Computed values

[r2SCAN] trigonal calcium borophosphate in P3121, No. 152: distance to the next valence band = 0.78 eV
[r²SCAN+rVV10] C6H4Br2O in P21/c: distance to the next valence band = 0.00 eV
[r²SCAN+rVV10] monoclinic RbCaGeBr5 in C2/c, No. 15: distance to the next valence band = 0.15 eV
[r2SCAN] orthorhombic BaPb(SO4)2 in Pmc21, No. 26: distance to the next valence band = 0.00 eV
[r²SCAN+rVV10] monoclinic Rb2SmAcSe4 in P2/m, No. 10: distance to the next valence band = 0.00 eV
[r2SCAN] ZnScGaO4 in R3m: distance to the next valence band = 0.00 eV
[r²SCAN+rVV10] hexagonal BaAgAs in P-6m2, No. 187: distance to the next valence band = 0.00 eV
[r2SCAN] monoclinic Ba2Mg(OH)6 in P21/c, No. 14: distance to the next valence band = 0.00 eV
[r²SCAN+rVV10] Cs6H5F in C2/m: distance to the next valence band = 0.14 eV
[r²SCAN+rVV10] triclinic C11H13ClN2O in P-1, No. 2: distance to the next valence band = 0.12 eV
[r2SCAN] RaSr2Y6O12 in P-6: distance to the next valence band = 0.00 eV
[r²SCAN+rVV10] rhombohedral Cs5K3Cl8 in R-3m, No. 166: distance to the next valence band = 0.00 eV
[r2SCAN] monoclinic BaHf2O5 in C2/m, No. 12: distance to the next valence band = 0.30 eV
[r2SCAN] stannite Cu2ZnSiS4 in I-42m: distance to the next valence band = 0.00 eV
[r2SCAN] orthorhombic Rb2AgCuF8 in Immm, No. 71: distance to the next valence band = 0.08 eV
[r²SCAN+rVV10] S4N2 in P42nm: distance to the next valence band = 0.00 eV
[r2SCAN] tetragonal copper magnesium tin selenide in I-4, No. 82: distance to the next valence band = 0.00 eV
[r2SCAN] monoclinic SrGeP2 in C2/c, No. 15: distance to the next valence band = 0.00 eV
[r²SCAN+rVV10] orthorhombic FrCu2Cl3 in Cmcm, No. 63: distance to the next valence band = 0.13 eV
[r²SCAN+rVV10] hexagonal Ca3BiN in P63/mmc, No. 194: distance to the next valence band = 0.31 eV
[r2SCAN] tetragonal TlBa2TaO6 in I4/m, No. 87: distance to the next valence band = 0.00 eV
[r2SCAN] orthorhombic Na2GeP2 in Ibam, No. 72: distance to the next valence band = 0.38 eV
[r²SCAN+rVV10] monoclinic BaIn2As2 in P21/m, No. 11: distance to the next valence band = 0.09 eV
[r²SCAN+rVV10] orthorhombic Rb4At3Br in Cmmm, No. 65: distance to the next valence band = 0.00 eV
[r²SCAN+rVV10] cubic Rb2CaMgBr6 in Fm-3m, No. 225: distance to the next valence band = 0.00 eV
[r²SCAN+rVV10] rhombohedral SrZnSbI in R-3m, No. 166: distance to the next valence band = 0.00 eV
[r2SCAN] orthorhombic BaCuInS3 in Cmcm, No. 63: distance to the next valence band = 0.01 eV
[r²SCAN+rVV10] triclinic bromophenylboronic acid in P-1, No. 2: distance to the next valence band = 0.07 eV
[r²SCAN+rVV10] monoclinic Ba3Ta2S8 in P2/m, No. 10: distance to the next valence band = 0.06 eV
[r2SCAN] orthorhombic Ca4CrN4 in Pnma, No. 62: distance to the next valence band = 0.00 eV
[r2SCAN] tetragonal Nb2Rh2GaBi in I-42d, No. 122: distance to the next valence band = 0.00 eV
[r²SCAN+rVV10] rhombohedral SrBi2S4 in R-3m, No. 166: distance to the next valence band = 0.72 eV